First-principles data

Ca2V2O7 in C2/m, (110) surface, 11.2 Å film by DFT-r2SCAN -> electron affinity 3.36 eV
HgAs2 in P-3m1, No. 164, (11-20) surface plane, thickness t = 7.4 Å by DFT-HSE06 -> electron affinity 3.80 eV
HfS2, Hf-site Nb in a sheet, on 1 of 16 sublattice sites by DFT-HSE06 (remark: doubtful) -> electron affinity 5.33 eV
In4GaAs4Sb in Imm2, No. 44, (100) surface plane, thickness t = 8.6 Å by AM05 -> electron affinity 3.80 eV